Simulation summary

formula; symmetry; system; functional; remark; formation enthalpy [eV]
CsPd2F5; C2/c; neutral F vacancy (site 1 of 2), 32-atom cell, from the pure elements; HSE; doubtful: it includes the strain energy of another functional's geometry; -1.33
NiAuIn4; P4/mmm; neutral point defect H_i, 24-atom host supercell, chemical potentials taken from the elemental phases; HSE; doubtful: it includes the strain energy of another functional's geometry; 0.38
CdZn7Se2Te6; Pmm2; neutral point defect V_Se (site 2 of 2), 32-atom host supercell, chemical potentials taken from the elemental phases; SG4; doubtful: it includes the strain energy of another functional's geometry; 3.19
AuCu4; Immm; neutral point defect V_Cu (next to 4 Au and 8 Cu), supercell size: 35 atoms, chemical potential limit: Cu-rich; PET-OMAD-S (machine-learned potential); -; 0.88
heterogenite (HCoO2); R-3m; neutral point defect V_O, 64-atom host supercell, chemical potentials taken from the elemental phases; DFT-LDA; doubtful: it includes the strain energy of another functional's geometry; 3.97
TiNbAlC; P-3m1; neutral point defect V_C (next to 6 Ti), 32-atom host supercell, chemical potentials taken from the elemental phases; r²SCAN; -; 3.32
K2Y4Cu4Se9; C2/m; neutral Cu interstitial, 38-atom cell, from the pure elements; GGA-PBEsol; doubtful: it relaxed to a cell whose proportions differ from the given one's by over 8%; 1.22
CoNi3Ge2Si2; Amm2; neutral point defect H_i, 32-atom host supercell, chemical potentials taken from the elemental phases; MACE-MPA-0 (machine-learned potential); -; 0.64